Computed values

compound	space group	method	remark	mixing energy relative to LaCu2O4 and YCu2O4 in the I41/a structure [meV per atom]
LaYCu4O8	I-4	BLYP	doubtful: it includes the strain energy of another functional's geometry	2.421